formula  symmetry  case  theory  remark  result
m-ZrO2  -  Zr-site Sn (SnZr), charge -2, atom: O with 2 Zr at 1.99 to 2.10 Å and 1 Sn at 2.17 Å, 2.2 Å from the defect  r2SCAN ΔSCF  such values missed their lab check  O 1s binding energy shift with respect to the corresponding site in the pristine bulk -0.71 eV; O 1s XPS chemical shift vs. the mean of all oxygen sites in the defect-free crystal -0.93 eV; initial-state component of the oxygen 1s XPS chemical shift, referenced to the same crystallographic site in the defect-free host -0.57 eV; core-hole screening component of the oxygen 1s XPS chemical shift vs. the same crystallographic site in the defect-free crystal -0.14 eV
In-Ga-O in the amorphous phase (In:Ga at. ratio 2:1)  -  O atom (neighbours Ga at 1.91 Å (which has 4 O), Ga at 1.97 Å (5 O), In at 2.23 Å (5 O), In at 2.26 Å (5 O); 2.9 Å from the defect) at an O vacancy (charge +2; the missing O was bonded to 2 In and 1 Ga; nearest metals Ga at 1.8 Å, In at 2.5 Å, In at 2.6 Å, In at 2.9 Å and In at 3.4 Å)  r2SCAN ΔSCF  not checked against measurements; a learned potential made the glass; includes a lasting rearrangement of the glass; without the cell's charged background, about 0.2 eV higher per unit of positive charge  O 1s binding energy relative to the average for oxygen in the defect-free film 0.41 eV
a-HfO2 on monolayer MoS2  -  O atom (bonded to 3 Hf at 2.00 to 2.30 Å; 3.5 Å from the defect's centre; 6.7 Å into the amorphous HfO2 from the interface) at an O vacancy (charge +2; 6.1 Å into the amorphous HfO2 from the interface) in a stack  PBEsol ΔSCF on HSE06+D3(BJ) geometries  atoms' shifts narrowly missed their lab check; one small model of the interface; includes a wider rearrangement of the stack  O 1s core-electron binding energy shift (ΔCEBE), zeroed at the interior average of the amorphous HfO2 film without the defect 0.33 eV; O 1s initial-state shift with respect to the average binding energy in the interior of the amorphous HfO2 without the defect 0.36 eV; final-state contribution to the O 1s core-level shift relative to the mean line inside defect-free amorphous HfO2 -0.03 eV
ordered Hf0.5Zr0.5O2  No. 7  Al–H defect pair (Al_Hf–H_i), polar orthorhombic phase, Hf and Zr in alternate (001) planes, charge 0, atom: O with 1 Hf at 2.04 Å and 2 Zr at 2.05 to 2.16 Å, 1.8 Å from the defect  PBEsol ΔSCF on r2SCAN geometries  such values missed their lab check  O 1s binding energy shift with respect to the corresponding site in the pristine bulk -0.38 eV; O 1s XPS chemical shift vs. the mean of all oxygen sites in the defect-free crystal -0.15 eV
OH-terminated amorphous InGaZnO4 (6.9 OH nm⁻²)  -  O atom (bonded to C, and to Ga of the surface) of intact adsorbed acetic acid, coverage 0.86 per nm²  PBEsol ΔSCF on r2SCAN+rVV10 geometries  not checked against measurements; one small patch, and a learned potential made the glass; the surface is metastable, as it has a lower form  O 1s BE shift (reference: O attached to C in AcOH vapor) -1.13 eV
H/Ru(0001) (1 ML, fcc hollow)  -  O atom (in C9H24NO3Si, which has no bond to the surface; bonded to C and Si; one of 3 alike) of reacted (3-aminopropyl)triethoxysilane (turned into C9H24NO3Si (with H from the slab, with no bond to the surface)), coverage 0.63 per nm²  PBEsol ΔSCF on r2SCAN+rVV10 geometries  not checked against measurements; other products may be lower; the hole is probably overscreened in this small cell  core-level O 1s binding-energy shift (relative to O bonded to C and Si in gaseous APTES, after adding the adsorbate-free surface's work function) 1.02 eV
dimerized Si(100) (2×1) with a monolayer of H, one on each dimer atom  -  O atom (in CO2; bonded to C, and to Si of the surface) of reacted CO2 (inserted into a surface Si-Si bond), coverage 0.85 per nm²  r2SCAN ΔSCF on r2SCAN+rVV10 geometries  not checked against measurements; other products may be lower  O 1s BE shift (reference: O attached to C in CO2 vapor) -4.66 eV; ΔBE_initial(O 1s) vs. O bonded to C in CO2(g) -1.23 eV; electronic relaxation part of the oxygen 1s XPS shift, referenced to O attached to C in CO2 vapour -3.43 eV
α-cristobalite SiO2(101) with 4.9 single silanols per nm²  -  O atom (in CH3O3S; bonded to S; accepting 2 H bonds from O) of the adsorbed product of the step OH* + MeSO3H → O3SMe* + H2O, coverage 0.61 per nm²  HSE06 ΔSCF on r2SCAN+rVV10 geometries  not checked against measurements; the product may have lower forms  O 1s CLS w.r.t. the S-bound O site of gas-phase MsOH -0.02 eV
amorphous mixed oxide of indium, gallium and zinc in the atomic proportions 3:1:1  -  O atom (neighbours Ga at 1.88 Å (which has 4 O), In at 2.10 Å (4 O), In at 2.12 Å (5 O); 2.56 Å from the defect) at an O vacancy (charge +2; the missing O was bonded to 3 In; nearest metals In at 2.6 Å, In at 2.6 Å, In at 2.7 Å, In at 3.1 Å and In at 3.5 Å)  HSE06 ΔSCF on r2SCAN geometries  not checked against measurements; a learned potential made the glass; without the cell's charged background, about 0.2 eV higher per unit of positive charge  O 1s binding energy relative to the average for oxygen in the defect-free film 0.83 eV
In-Zn-O in the amorphous phase (In:Zn at. ratio 2:1)  -  O atom (neighbours In at 2.09 Å (which has 4 O), In at 2.18 Å (5 O), In at 2.21 Å (6 O), In at 2.26 Å (5 O); 2.44 Å from the defect) at an O vacancy holding one H (charge +1; as H on metal; the missing O was bonded to 4 In; nearest metals In at 2.1 Å, In at 2.2 Å, In at 2.6 Å, In at 3.0 Å and In at 3.5 Å)  LAK ΔSCF on r2SCAN geometries  not checked against measurements; a learned potential made the glass; without the cell's charged background, about 0.2 eV higher per unit of positive charge  O 1s binding energy relative to the average for oxygen in the defect-free film 0.58 eV
Al2O3 on In-terminated InP(001)  -  O atom (bonded to 3 Al at 1.76 to 1.94 Å; 5.8 Å into the amorphous Al2O3 from the interface) in a stack  r2SCAN ΔSCF on HSE06 geometries  atoms' shifts narrowly missed their lab check; one small model of the interface  O 1s BE shift (reference: mean peak position inside the amorphous Al2O3 film) 0.09 eV
Al2O3 on the cation-terminated In0.5Ga0.5As(001) surface  -  O atom (bonded to 2 Al at 1.75 to 1.91 Å and 1 Ga at 2.00 Å; 4.4 Å from the defect's centre; 2.5 Å into the amorphous Al2O3 from the interface) at an As vacancy (charge +1; 1.9 Å into the In0.5Ga0.5As from the interface) in a stack  r2SCAN ΔSCF on HSE06 geometries  atoms' shifts narrowly missed their lab check; one small model of the interface; the alloy is an ordered stand-in  O 1s CLS vs. the same atom with the defect absent 0.78 eV
SiO2 on Si0.75Ge0.25(001) strained to Si  -  O atom (bonded to 2 Si at 1.64 to 1.65 Å with an angle of 152°; 1.5 Å from the defect's centre; 1.0 Å into the amorphous SiO2 from the interface) at a Ge vacancy (charge 0; 0.5 Å into the Si0.75Ge0.25 from the interface) in a stack  HSE06 ΔSCF  atoms' shifts narrowly missed their lab check; one small model of the interface; the alloy is an ordered stand-in; atoms move off their sites  O 1s core-electron binding energy shift (ΔCEBE), zeroed at the interior average of the amorphous SiO2 film without the defect -0.56 eV
uncovered (111) face of copper  -  O atom (in Cl3MoO; bonded to Mo) of the adsorbed product of the step MoOCl4 → MoOCl3* + Cl*, coverage 1.14 per nm²  RPBE ΔSCF on r2SCAN+rVV10 geometries  not checked against measurements; may be in another magnetic state; the product may have lower forms  ΔE_B(O 1s) relative to Mo-bonded O in MoOCl4 gas with the surface's pre-adsorption work function added -4.32 eV
amorphous Al2O3 sandwiched between TiN(001) electrodes with 5.2 additional O atoms/nm²  -  O atom (bonded to 3 Al at 1.75 to 1.88 Å; 3.6 Å into the amorphous Al2O3 from the electrode's outer plane) in a stack  LAK ΔSCF on r2SCAN geometries  atoms' shifts narrowly missed their lab check; one small model of the interface; the stack has a lower, rebuilt form; the shift's zero is unsure by a few tenths of an eV  oxygen 1s binding energy minus its average over the amorphous Al2O3 region 3 to 5.5 Å away from the metal -0.77 eV
a-Al2O3 on monolayer MoS2  -  O atom (bonded to 3 Al at 1.82 to 1.88 Å; 6.5 Å into the amorphous Al2O3 from the interface) in a stack  r2SCAN ΔSCF on HSE06+D3(BJ) geometries  atoms' shifts narrowly missed their lab check; one small model of the interface  O 1s BE shift (reference: mean peak position inside the amorphous Al2O3 film) -0.59 eV
amorphous mixed oxide of indium, gallium and zinc in the atomic proportions 1:2:1  -  O atom (neighbours Ga at 1.89 Å (which has 4 O), Zn at 1.99 Å (4 O), Ga at 1.99 Å (4 O), In at 2.29 Å (5 O); 2.43 Å from the defect) at interstitial H (charge -1; as H on metal; nearest metals Ga at 1.7 Å, In at 2.1 Å, In at 2.4 Å, Zn at 2.8 Å and In at 3.0 Å)  r2SCAN ΔSCF  not checked against measurements; a learned potential made the glass; usually not the lowest form at this charge; includes a lasting rearrangement of the glass; without the cell's charged background, about 0.2 eV higher per unit of positive charge  O 1s binding energy relative to the average for oxygen in the defect-free film -0.30 eV
a-Al2O3/a-In3GaZn2O8 stack  -  O atom (bonded to 3 Al at 1.74 to 2.02 Å; 4.8 Å from the defect's centre; 0.2 Å into the amorphous Al2O3 from the interface) at an O vacancy with added NH (charge 0; 1.1 Å into the amorphous In3GaZn2O8 from the interface) in a stack  PBEsol ΔSCF on HSE06 geometries  atoms' shifts narrowly missed their lab check; one small model of the interface; includes this model's interface dipole  O 1s core-electron binding energy shift (ΔCEBE), zeroed at the interior average of the amorphous In3GaZn2O8 film without the defect 0.58 eV; O 1s initial-state shift with respect to the average binding energy in the interior of the amorphous In3GaZn2O8 without the defect -0.66 eV; final-state contribution to the O 1s core-level shift relative to the mean line inside defect-free amorphous In3GaZn2O8 1.24 eV
amorphous mixed oxide of indium, gallium and zinc in the atomic proportions 1:3:2  -  O atom (neighbours Ga at 1.86 Å (which has 4 O), Ga at 1.88 Å (4 O), Ga at 1.89 Å (4 O)), defect-free, quenched sample 4  LAK ΔSCF on r2SCAN geometries  not checked against measurements; a learned potential made the glass  O 1s binding energy relative to the average for oxygen in the defect-free film 0.95 eV
SiO2/Si(110) stack (structure 2)  -  O atom (bonded to 2 Si at 1.63 Å with an angle of 135°; 4.3 Å into the amorphous SiO2 from the interface) in a stack  r2SCAN ΔSCF on HSE06 geometries  atoms' shifts narrowly missed their lab check; one small model of the interface  O 1s BE shift (reference: mean peak position inside the amorphous SiO2 film) 0.19 eV
bixbyite In2O3  Ia-3  Se on O's site, charge +2, atom: O with 1 Se at 1.84 Å and 2 In at 2.26 Å, 1.8 Å from the defect  PBEsol ΔSCF on r2SCAN geometries  such values missed their lab check  O 1s binding energy shift with respect to the pristine bulk 1.97 eV
amorphous Al2O3 on amorphous InGa3Zn2O8  -  O atom (bonded to 3 Al at 1.77 to 1.86 Å; 3.3 Å from the defect's centre; 2.4 Å into the amorphous Al2O3 from the interface) at an O vacancy with added 2 H (charge +2; 0.9 Å into the amorphous InGa3Zn2O8 from the interface) in a stack  PBEsol ΔSCF on HSE06 geometries  atoms' shifts narrowly missed their lab check; one small model of the interface; includes a wider rearrangement of the stack  O 1s CLS vs. the same atom with the defect absent 0.82 eV; initial-state component of the O 1s CLS vs. the same atom in the defect-free cell 0.76 eV; contribution of final-state screening to the oxygen 1s XPS shift compared with the same atom without the defect 0.06 eV
HfO2 (orthorhombic, (100) orientation) on SiO2 (amorphous)  -  O atom (bonded to 3 Hf at 2.04 to 2.19 Å; 1.8 Å into the orthorhombic HfO2 from the interface) in a stack  HSE06 ΔSCF  atoms' shifts narrowly missed their lab check; one small model of the interface  O 1s core-electron binding-energy shift ΔE_b against the site-averaged value inside orthorhombic HfO2 -0.07 eV
amorphous Ga-Zn oxide (Ga:Zn = 1:2)  -  O atom (neighbours Ga at 1.81 Å (which has 4 O), Zn at 1.91 Å (4 O), Zn at 1.94 Å (4 O); 3.72 Å from the defect) at an O vacancy holding one H (charge +1; as H on metal; the missing O was bonded to 2 Ga and 1 Zn; nearest metals Ga at 1.7 Å, Zn at 2.9 Å, Ga at 3.0 Å, Zn at 3.4 Å and Zn at 3.4 Å)  r2SCAN ΔSCF  not checked against measurements; a learned potential made the glass; without the cell's charged background, about 0.2 eV higher per unit of positive charge  O 1s binding energy relative to the average for oxygen in the defect-free film 0.13 eV
In-Zn-O in the amorphous phase (In:Zn at. ratio 1:2)  -  O atom (neighbours Zn at 1.90 Å (which has 4 O), Zn at 2.01 Å (5 O), In at 2.10 Å (5 O)), defect-free, quenched sample 1  LAK ΔSCF on r2SCAN geometries  not checked against measurements; a learned potential made the glass  O 1s binding energy relative to the average for oxygen in the defect-free film -0.42 eV
hydroxylated m-HfO2(-111) slab with 2.3 singly coordinated and 2.3 bridge-bonded OH groups per nm² of surface  -  O atom (bonded to H and C, and to Hf of the surface; donating an H bond to O) of intact adsorbed BuOH, coverage 0.76 per nm²  r2SCAN ΔSCF on r2SCAN+rVV10 geometries  not checked against measurements  core-level O 1s binding-energy shift (relative to O bonded to H and C in gaseous BuOH) -0.71 eV; initial-state part of the O 1s shift (relative to O bonded to H and C in gaseous BuOH) 1.16 eV; final-state (screening) part of the O 1s shift (relative to O bonded to H and C in gaseous BuOH) -1.87 eV
In-Ga-O in the amorphous phase (In:Ga at. ratio 3:1)  -  O atom (neighbours Ga at 1.82 Å (which has 4 O), In at 2.19 Å (6 O), In at 2.31 Å (6 O), In at 2.41 Å (6 O)), defect-free, quenched sample 3  HSE06 ΔSCF on r2SCAN geometries  not checked against measurements; a learned potential made the glass  O 1s binding energy relative to the average for oxygen in the defect-free film 0.48 eV
bare AlN(10-10)  -  O atom (in C5H7O2; bonded to C, and to Al of the surface; O-C 1.41 Å, O-surface Al 1.76 Å) of reacted acetylacetone (enol) (split into C5H7O2 (on Al and N) and H (on N)), coverage 1.08 per nm²  PBEsol ΔSCF on r2SCAN+rVV10 geometries  not checked against measurements; other products may be lower  core-level shift (CLS) of O 1s with respect to O bound to C in the free acetylacetone molecule -1.81 eV
bare Mo(110)  -  O atom (in C5MoO5; bonded to C; one of 2 alike) of the adsorbed product of the step Mo(CO)6 → Mo(CO)5* + CO*, coverage 0.89 per nm²  RPBE ΔSCF on r2SCAN+rVV10 geometries  not checked against measurements; the product may have lower forms  core-level shift (CLS) of O 1s, after addition of the surface's pre-adsorption work function, with respect to O bound to C in the free hexacarbonylmolybdenum(0) molecule -2.76 eV
wurtzite ZnO  No. 186  Mg–vacancy defect pair (MgZn–VZn), charge -2, atom: O with 1 Mg at 1.88 Å and 2 Zn at 1.88 Å, 1.9 Å from the defect  HSE06 ΔSCF on r2SCAN geometries  such values missed their lab check  O 1s binding energy shift with respect to the pristine bulk -2.03 eV
TiN(111)/o-Hf0.5Zr0.5O2/TiN(111) heterostructure with extra O at an areal density of 5.6 nm⁻²  -  O atom (bonded to 1 Al at 2.14 Å, 2 Ti at 2.19 to 2.42 Å and 2 Hf at 2.20 to 2.32 Å; bonded to the added Al; 1.4 Å outside the electrode's outer plane that the polarization points towards) at Al on Ti's site (in the electrode's outer plane that the polarization points towards) in a stack  LAK ΔSCF on r2SCAN geometries  atoms' shifts narrowly missed their lab check; one small model of the interface; the oxide has a head-to-head domain wall  O 1s CLS vs. the same atom with the defect absent 0.06 eV
2H-WSe2  No. 194  Cl–O defect pair (ClSe–OSe), 2H polytype, at the measured lattice, charge +1, atom: O with 3 W at 2.06 to 2.07 Å, part of the defect  PBEsol ΔSCF on r2SCAN geometries  such values missed their lab check  O 1s core-level shift with respect to O_Se in the 0 charge state 0.57 eV